Simulation summary

The Cd_Ir defect in rhombohedral IrSr4O6 (No. 167) (1 in 4) was studied in HSE06 (remark: doubtful: it includes the strain energy of another functional's geometry), where its substitution energy equals 1.45 eV. The C_Sb defect in monoclinic SbTeSe (No. 12) (1 in 12) was studied in MACE-MPA-0 (machine-learned potential), where its substitution energy equals 3.40 eV. The Ta_Mn defect in rhombohedral Ga4Mn (No. 166) (1 in 6) was studied in optPBE-vdW (remark: doubtful: it includes the strain energy of another functional's geometry), where its substitution energy equals 0.56 eV. Zn substituting for Ag in BaSr2Ag6 (P6/mmm) (1 in 18) was studied in HSE06 (remark: doubtful: it includes the strain energy of another functional's geometry), where its substitution energy equals 0.07 eV. The Si_Ga defect in cubic SnGaNi (No. 216) (1 in 8) was studied in HSE06, where its substitution energy equals 0.44 eV. The Cu_Sn defect in monoclinic SnPb3S4 (No. 6) (1 in 4) was studied in r2SCAN+rVV10, where its substitution energy equals 0.92 eV. Hf substituting for Nb (site 2 of 5) in Nb5CrCN5 (Pm) (1 in 10) was studied in SevenNet-0 (machine-learned potential) (remark: not the ground state), where its substitution energy equals -1.01 eV. The Si_Ge defect (site 2 of 2) in monoclinic HfGe3O8 (No. 10) (1 in 12) was studied in r2SCAN (remark: doubtful: two programs disagree under PBEsol), where its substitution energy equals -2.69 eV. The Pb_Sc defect in CrB-type ScSi (1 in 14) was studied in r2SCAN, where its substitution energy equals 3.67 eV. Within HSE06, the Pd_Au defect (site 2 of 5) in monoclinic Au9Ti (No. 12) (1 in 27) (remark: doubtful: it includes the strain energy of another functional's geometry) is found to have a substitution energy of -0.59 eV. Within SevenNet-0 (machine-learned potential), the F_O defect (site 4 of 8) in monoclinic ordered Hf0.5Ti0.5GeO4 (No. 8) (1 in 24) is found to have a substitution energy of -0.45 eV. Within mBEEF, a substitutional vanadium impurity at the Ta site in hexagonal TaTi5 (No. 189) (1 in 6) (remark: doubtful: it includes the strain energy of another functional's geometry) is found to have a substitution energy of 0.12 eV. Within HSE06, Pb substituting for Ge in La4GeAs2 (I-42d) (1 in 4) is found to have a substitution energy of 0.53 eV. The Cl_S defect (next to 4 Cd) in monoclinic ordered Mg0.2Cd0.8S0.4Se0.6 (No. 8) (1 in 6) was studied in WC (remark: doubtful: it includes the strain energy of another functional's geometry), where its substitution energy equals 0.45 eV. The Al_Si defect in tetragonal MoTa2Si2 (No. 127) (1 in 12) was studied in PET-MAD-S 1.6 (machine-learned potential), where its substitution energy equals 0.72 eV. Ag substituting for Pd (13-fold site) in Pd6Sn2Te (P-62m) (1 in 18) was studied in r2SCAN+rVV10 (remark: doubtful: it includes the strain energy of another functional's geometry), where its substitution energy equals 0.88 eV. Within PET-OMat-S (machine-learned potential), Te substituting for S (next to 2 Ag and 2 As) in Ag2AsS3 (Cm) (1 in 15) is found to have a substitution energy of 0.28 eV. Within PBEsol, the Co_Mg defect in orthorhombic Al2MgO4 (No. 63) (1 in 6) is found to have a substitution energy of 4.88 eV. Within r2SCAN, the Cs_Ba defect in orthorhombic Sn4Ag3AuBa2 (No. 21) (1 in 6) is found to have a substitution energy of 2.15 eV. The Mn_In defect in TlSe-type In0.5Ga0.5Te (1 in 8) was studied in HSE06 (remark: doubtful: the cell's symmetry or starting geometry may have kept it from a lower structure), where its substitution energy equals 0.91 eV. Within HSE06, Bi substituting for Ge in a sheet of TaGeTe4 (1 in 6) (remark: doubtful: the cells may differ in a second way, such as a distortion that only some of them made, so their differences needn't come from the stated change) is found to have a substitution energy of 0.32 eV. Within r2SCAN, Ag substituting for Ni in Ni2Cu4Al9 (P-3m1) (1 in 6) is found to have a substitution energy of 2.21 eV. The Te_Cu defect in cuprite Cu2O (1 in 16) was studied in r2SCAN, where its substitution energy equals 1.20 eV. Within SOGGA, Li substituting for Mg (site 1 of 3) in Mg3CdZn4S8 (P3m1) (1 in 9) (remark: doubtful: it includes the strain energy of another functional's geometry) is found to have a substitution energy of 1.95 eV. Within r2SCAN, the Ir_Rh defect in tetragonal Sn2Rh (No. 140) (1 in 8) is found to have a substitution energy of 0.50 eV. Within r2SCAN, the Mg_Ti defect in Ruddlesden–Popper Ti2Sr3O7 (1 in 8) is found to have a substitution energy of 6.70 eV. Within LDA, Sb substituting for Sn in TiSnTe4 (I-4) (1 in 5) (remark: doubtful: it includes the strain energy of another functional's geometry) is found to have a substitution energy of 0.58 eV. Ta substituting for Sc (next to 4 In and 8 Sc) in Sc6InGa (P4/mmm) (1 in 24) was studied in optB88-vdW (remark: doubtful: it includes the strain energy of another functional's geometry), where its substitution energy equals 0.93 eV. Lu substituting for Pt in fluorite-type PtAl2 (Fm-3m) (1 in 16) was studied in PET-OMAD-S (machine-learned potential), where its substitution energy equals 2.92 eV. Within r2SCAN+D3(BJ)+SOC, Zn substituting for Al (site 1 of 3) in PtCuAl6 (Pmmm) (1 in 24) (remark: doubtful) is found to have a substitution energy of 0.29 eV. The Cu_Ru defect in B20 RuGe (No. 198) (1 in 16) was studied in MACE-MPA-0 (machine-learned potential), where its substitution energy equals 0.57 eV. Within r2SCAN, Pb substituting for Ga in ScAg2GaS4 (I-4) (1 in 5) is found to have a substitution energy of 1.85 eV.